Computed values

IrRh2Al3 (C2/m, monoclinic), point defect Ge_Al (next to 2 Ir and 6 Rh), substituted fraction x = 1/12 by DFT-PBE (remark: doubtful: it includes the strain energy of another functional's geometry) => substitution energy 2.15 eV
ullmannite (nickel antimony sulfide), point defect Cu_Ni, substituted fraction x = 1/8 by PET-OMat-S (machine-learned potential) => substitution energy 0.70 eV
SnGeTiSiO8 (Imm2, orthorhombic), point defect N_O (next to 1 Ge, 1 Si and 1 Ti), substituted fraction x = 1/24 by RPBE (remark: doubtful: it includes the strain energy of another functional's geometry) => substitution energy 3.98 eV
LaIrSi3 (I4mm, tetragonal), point defect Al_Si (5-fold site), substituted fraction x = 1/15 by vdW-DF-cx (remark: doubtful: it includes the strain energy of another functional's geometry) => substitution energy 0.37 eV
Ti2HfCN2 (P-3m1, trigonal), point defect Bi_Ti, substituted fraction x = 1/8 by DFT-PBEsol => substitution energy 8.18 eV
TaNbC2 (Pmma, orthorhombic), point defect W_Nb, substituted fraction x = 1/8 by RPBE (remark: doubtful: it includes the strain energy of another functional's geometry) => substitution energy 1.03 eV
rock-salt cadmium sulfide, point defect Bi_S, substituted fraction x = 1/16 by DFT-PBE (remark: doubtful: it includes the strain energy of another functional's geometry) => substitution energy 2.69 eV
Cu2CdSiSe4 (I-4, tetragonal), point defect Bi_Cd, substituted fraction x = 1/4 by SevenNet-l3i5+D3(BJ) (machine-learned potential) => substitution energy 1.16 eV
Hf3ZrO8 (I-42m, tetragonal), point defect Si_Hf (site 1 of 2), substituted fraction x = 1/6 by MACE-MPA-0 (machine-learned potential) => substitution energy 2.88 eV
TiZrCN (P4mm, tetragonal), point defect Cl_C (next to 5 Ti and 1 Zr), substituted fraction x = 1/8 by DFT (LDA) (remark: doubtful: it includes the strain energy of another functional's geometry) => substitution energy 0.18 eV
Ga6AsSb5 (Cm, monoclinic), point defect Si_Ga (site 6 of 6), substituted fraction x = 1/18 by TPSS (remark: doubtful: it includes the strain energy of another functional's geometry) => substitution energy 1.10 eV
antimony sulfoiodide (Pnma, orthorhombic), point defect Se_S, substituted fraction x = 1/8 by MACE-MPA-0+D3(BJ) (machine-learned potential) => substitution energy 0.19 eV
BaSrZrTiO6 (P42/m), Hf substituting for Zr, 1 in 4 by DFT-r2SCAN (remark: doubtful) => substitution energy -0.27 eV
rock-salt SnP (Fm-3m), Bi substituting for Sn, 1 in 16 by r2SCAN+D3(BJ)-ATM+SOC (remark: doubtful: it includes the strain energy of another functional's geometry) => substitution energy 0.54 eV
silicon, point defect N_Si, substituted fraction x = 1/54 by DFT-PBE => substitution energy 1.53 eV
ZrTiMoSi6 (P2, monoclinic), point defect Hf_Zr, substituted fraction x = 1/4 by DFT-PBE (remark: doubtful: it includes the strain energy of another functional's geometry) => substitution energy -0.06 eV
GeSi2N4 (P21/m), C substituting for N (site 3 of 4), 1 in 16 by DFT (LDA) (remark: doubtful: it includes the strain energy of another functional's geometry) => substitution energy 3.86 eV
silica (P1, triclinic), point defect Sb_Si (site 3 of 4), substituted fraction x = 1/8 by DFT-PBE (remark: doubtful) => substitution energy 5.96 eV
Ta2W2Mo (R3m), Ti substituting for Mo, 1 in 7 by PET-OMat-S (machine-learned potential) => substitution energy 0.34 eV
yttrium orthoaluminate (R-3c, rhombohedral), point defect Cd_Al, substituted fraction x = 1/8 by DFT-PBE => substitution energy 8.47 eV
HfTiC (Cmmm), V substituting for Ti, 1 in 8 by PET-OMat-S (machine-learned potential) => substitution energy 0.24 eV
Y2TaNbO8 (C2, monoclinic), point defect Br_O (site 1 of 4), substituted fraction x = 1/16 by r2SCAN+rVV10 (remark: doubtful: it includes the strain energy of another functional's geometry) => substitution energy 5.66 eV
GeCSi6 (R3, rhombohedral), point defect Sb_Ge, substituted fraction x = 1/4 by DFT (LDA) (remark: doubtful: it includes the strain energy of another functional's geometry) => substitution energy 1.11 eV
WMoO6 (P4mm), Nb substituting for Mo, 1 in 4 by DFT-PBE => substitution energy -0.88 eV
hexagonal cesium cadmium bromide, point defect Sb_Cd, substituted fraction x = 1/6 by DFT-PBEsol => substitution energy 2.56 eV
ScSbSeTe2, Pb substituting for Sb in a sheet, 1 in 7 by PET-OMat-S (machine-learned potential) => substitution energy -0.91 eV
Co9S8 (I4/mmm), Ga substituting for Co (6-fold site), 1 in 18 by DFT-r2SCAN => substitution energy 1.57 eV
cadmium indate (I41/amd, tetragonal), point defect N_O, substituted fraction x = 1/16 by PBEsol+D3 (remark: doubtful: it includes the strain energy of another functional's geometry) => substitution energy 4.63 eV
CoNi3Si8 (Pm-3m, cubic), point defect Al_Ni, substituted fraction x = 1/6 by PET-OMat-S (machine-learned potential) => substitution energy 3.02 eV
antiperovskite Sc3AlN, point defect Fe_Al, substituted fraction x = 1/7 by DFT-PBEsol => substitution energy 2.32 eV
D022 vanadium trialuminide, point defect In_Al (site 1 of 2), substituted fraction x = 1/27 by DFT-r2SCAN => substitution energy 1.21 eV
Si4CGe3 (R3m, rhombohedral), point defect P_Si (next to 1 C), substituted fraction x = 1/16 by DFT-PBEsol => substitution energy -0.06 eV